Calculated properties

Si dangling bond (backed by two Ge and one Si) with added NH2 near the interface of HfO2/SiO2 on Si0.75Ge0.25(001) strained to Si, lower Si<sub>0.75</sub>Ge<sub>0.25</sub> (001) face against SiO<sub>2</sub>, interface 4, 0.6 Å into Si<sub>0.75</sub>Ge<sub>0.25</sub> / hybrid DFT (HSE06) (remark: one site in one model; shallow levels aren't counted; a lower structure may be missing; the passivant also bonds to other atoms) / stable charge state across the Si<sub>0.75</sub>Ge<sub>0.25</sub> band gap: 0.00 e
an O dangling bond (backed by one Si) with F in place of the O near the interface of SiO2 on Si0.75Ge0.25(110) strained to Si, 5.8 Å into the amorphous SiO2 from interface 1 / HISS (remark: one site in one model; shallow levels aren't counted) / stable charge state across the Si<sub>0.75</sub>Ge<sub>0.25</sub> band gap: 0.00 e